Calculated properties

compound, space group, case, experiment, method, remark, result
Y4As3Sb, Cmmm, "neutral Y vacancy (next to 5 As and 1 Sb), 32-atom cell", -, r2SCAN+SOC, -, electronic density of states near the Fermi level (within about 0.4 eV) 0.288 states/eV per atom
TiPd2, I4/mmm, "Au substituting for Ti, 20% Au", -, r2SCAN, -, cell parameter a 3.241 Å; cell length c 8.754 Å; average of the 14 shortest interatomic distances from the doping site 2.924 Å; atomic volume change ΔΩ/Ω0 0.690 %
CaGa4, "I4/mmm, tetragonal", "Ca-site Sr (Sr_Ca), 1 out of 9", -, PET-OMat-S (machine-learned potential), -, energy of substitution -0.24 eV
In4Al3P7, "R3m, rhombohedral", "neutral Al self-interstitial (Al_i), 42-atom simulation cell, with respect to the elemental phases", -, HSE06, doubtful: it includes the strain energy of another functional's geometry, defect formation enthalpy ΔHf 3.61 eV
Hf2TaNb3N6, P3m1, "neutral Hf vacancy (site 1 of 2), 48-atom cell, from the pure elements", -, PET-MAD-S 1.6 (machine-learned potential), -, defect formation enthalpy ΔHf 2.81 eV
Na2LiRh3S6, "R-3, rhombohedral", -, -, HSE12s, -, bulk elastic modulus 78 GPa
WMo2S5Te, "Cm, monoclinic", -, -, HSE06+D3(BJ), -, electron effective mass m* 0.60 m0
SnGe4S4Te, "Cm, monoclinic", "neutral Ge vacancy (V_Ge) (site 1 of 4), supercell size: 30 atoms", -, PBEsol, -, average outward movement of the atoms coordinating the defect site 0.016 Å; largest atomic shift in the host crystal 0.287 Å
Ti3AgCu4, "Pmm2, orthorhombic", "neutral antisite Cu on the Ag sublattice (Cu_Ag), supercell size: 32 atoms", -, r2SCAN+SOC, -, electronic density of states near the Fermi level (within about 0.4 eV) 0.762 states/eV per atom
RbMo3Se3(10-10), "P63/m, hexagonal", 8.0 Å thick, -, r2SCAN, -, average nearest-neighbor distance ⟨dNN⟩ 2.739 Å; film thickness (nucleus to nucleus) 5.634 Å; smallest interatomic separation 2.621 Å
Zr3Ti4NiSi8, "Pm, monoclinic", -, -, HSE06, "doubtful: the average over energy may be far from the value at the Fermi level itself, and can even change the other way", electronic density of states near the Fermi level (within about 0.4 eV) 0.321 states/eV per atom
PbSnS3, Pnma, "(010) surface, 3.9 Å film", "bulk PbSnS3 (orthorhombic, Pnma): band gap = 1.05 eV", HSE06, -, computed VBM–CBM gap 3.16 eV
SrZnSb2, "P4/nmm, tetragonal", "Sr-site Y (Y_Sr), 1 out of 8", -, HSE06, doubtful, electronic density of states near the Fermi level (within about 0.4 eV) 0.159 states/eV per atom
Pd8AuSn2(110), "C2/m, monoclinic", 7.8 Å thick, -, HSE06, -, electronic density of states near the Fermi level (within about 0.2 eV) 0.314 states/eV per atom
aragonite calcium carbonate(001), "Pnma, orthorhombic", 7.9 Å thick, -, MS-PBEl, -, electron affinity (EA) 0.66 eV
HfTi3Zn4, "P4/mmm, tetragonal", -, -, HSE06, -, computed energy gap between occupied and unoccupied states 0.000 eV
Si2CSn, "Fmm2, orthorhombic", -, -, PBEsol, -, cell volume per atom 18.5 Å^3/atom
MgCd3Se2Te2, P3m1, "Cl substituting for Se (site 1 of 4), 1 in 12", -, PBEsol, doubtful, energy of substitution 0.48 eV
TiSnPt2S8, "P3m1, trigonal", "S-site P (P_S) (site 5 of 8), 1 out of 32", -, HSE06, -, computed energy gap between occupied and unoccupied states 0.000 eV
Sr2MgZn, "R3m, rhombohedral", -, -, HSE06, doubtful: it includes the strain energy of another functional's geometry, formation enthalpy -0.04 eV per atom
Hf6CN2, P-31m, "neutral C interstitial, 27-atom cell, from the pure elements", -, r2SCAN, -, defect formation enthalpy ΔHf -2.04 eV
WMoNi2, "P4/mmm, tetragonal", "W-site vanadium, 1 out of 8", -, r2SCAN+rVV10, -, electronic density of states near the Fermi level (within about 0.4 eV) 0.907 states/eV per atom
HfPt4S2Se8, -, sheet, -, PBEsol, -, electron affinity (EA) 4.53 eV
Be3ZnTe4, P-43m, -, -, optPBE-vdW, -, formation enthalpy -0.40 eV per atom
Cr4AuGaC2, P-6m2, "(11-20) surface, 7.1 Å film", -, r2SCAN, doubtful, electronic density of states near the Fermi level (within about 0.2 eV) 0.472 states/eV per atom; spin polarization P close to the Fermi level 53.80 %; largest local spin magnetic moment μ_spin 2.832 μ_B
A-type promethium sesquioxide, -, "neutral O vacancy (V_O) (6-fold site), supercell of 30 atoms, under oxygen-rich conditions", -, MACE-MPA-0+D3(BJ) (machine-learned potential), -, defect formation enthalpy ΔHf 6.17 eV
Ru4Cu3Al7, "P4/mmm, tetragonal", -, -, PBEsol, -, c33 275.5 GPa; c44 107.3 GPa; Voigt-Reuss-Hill Poisson ratio ν_VRH 0.270
Ca3Cu6As3Sb2P, "P31m, trigonal", -, -, SCAN, -, computed VBM–CBM gap 0.00 eV
Pb4CdS5(110), "I4, tetragonal", 12.9 Å thick, -, HISS, -, computed VBM–CBM gap 2.25 eV
PdCr2Te4, "I41/amd, tetragonal", -, -, r2SCAN, -, electronic density of states near the Fermi level (within about 0.4 eV) 0.540 states/eV per atom; spin polarization P close to the Fermi level -4.05 %; largest local spin magnetic moment μ_spin 3.233 μ_B
BaLaAu4, P6/mmm, -, -, MACE-MPA-0 (machine-learned potential), without LO-TO splitting, ω_max(Γ) 109 cm^-1
TiSe5, "Cmcm, orthorhombic", -, -, PET-OMat-S+D3(BJ) (machine-learned potential), -, bulk elastic modulus 33 GPa